Calculated properties

- CoNiSi4 (C2/m, monoclinic): PBE+rVV10L (remark: doubtful: it includes the strain energy of another functional's geometry) formation energy per atom -0.46 eV per atom
- Mg2CdZnTeSO2 (Pm, monoclinic): r2SCAN (remark: doubtful: the cell and its end members may not have kept one structure) E_mix (ref. Mg2CdZnS2O2 and Mg2CdZnTe2O2, both Pm) 57.18 meV/atom